{"formula": "LaYAl2", "sg": "Fm-3m", "case": "Ni replacing Al, 1 in 16", "xc": "DFT-r2SCAN", "remark": "doubtful", "substitution energy [eV]": 0.92}
{"formula": "Pt3Ni5", "sg": "P4/mmm", "xc": "MACE-MPA-0 (machine-learned potential)", "elastic constant C44 [GPa]": 117.3, "Poisson's ratio (Hill average)": 0.324, "longitudinal speed of sound in a polycrystal [km/s]": 4.863, "transverse speed of sound in a polycrystal [km/s]": 2.481, "elastic Debye temperature [K]": 353.4}
{"formula": "SrLaAsS", "sg": "R3m", "xc": "DFT-PBEsol", "remark": "doubtful", "static dielectric constant": 23.2}
{"formula": "YMn2GeSi", "case": "(100)-oriented film, about 8 Å thick, with Re for the outermost Mn", "xc": "AM05", "work function [eV]": 4.15}
{"formula": "FrHPo", "sg": "Amm2", "case": "(010) surface, 12.5 Å film", "xc": "DFT-r2SCAN", "work function [eV]": 2.96}
{"formula": "La4Y2PSb5", "sg": "P-1", "xc": "DFT-PBEsol", "formation energy [eV per atom]": -1.26}
{"formula": "L12 TiAl3", "sg": "Pm-3m", "case": "(111) surface, 6.8 Å film", "xc": "DFT (LDA)", "work function [eV]": 4.69}
{"formula": "HfTi3O8", "sg": "Cm", "case": "neutral vacancy on the Ti sublattice (site 2 of 3), 36-atom cell, from the pure elements", "xc": "r2SCAN+rVV10", "formation energy [eV]": 16.68}
{"formula": "RbK2I3(10-10)", "sg": "P-3m1", "case": "13.1 Å film", "xc": "DFT-HSE06", "ionization energy [eV]": 5.37}
{"formula": "LiAlCu6", "sg": "P4/mmm", "xc": "AM05", "density of states within about 0.4 eV of the Fermi level [states/eV per atom]": 0.291}
{"formula": "Ba4Hf3TiO12", "sg": "Amm2", "case": "neutral antisite Hf on the Ba sublattice (site 1 of 2), 40-atom cell", "xc": "DFT-PBEsol", "remark": "doubtful: the moment doesn't fit the electron count, so bands are partly filled on this k-mesh", "theoretical widest gap near the Fermi level [eV]": 2.411, "theoretical gap between filled and empty levels [eV]": 0.000}
{"formula": "WMoSe2Te2", "sg": "P-3m1", "case": "Nb replacing W, 1 in 6", "xc": "rVV10", "theoretical widest gap near the Fermi level [eV]": 0.206, "theoretical gap between filled and empty levels [eV]": 0.000}
{"formula": "Mg4LaCu", "sg": "P-62m", "case": "neutral vacancy on the La sublattice, 54-atom cell", "xc": "DFT (LDA)", "density of states within about 0.4 eV of the Fermi level [states/eV per atom]": 0.613}
{"formula": "WMoSiGe3", "sg": "Amm2", "xc": "DFT-r2SCAN", "density of states within about 0.4 eV of the Fermi level [states/eV per atom]": 0.179}
{"formula": "Zr2PdPtGe2", "sg": "Pmc21", "xc": "DFT-PBEsol", "volume [Å³ per atom]": 16.7}
{"formula": "Sc3SiTe2", "sg": "C2/m", "xc": "HSE12", "density of states within about 0.4 eV of the Fermi level [states/eV per atom]": 0.316}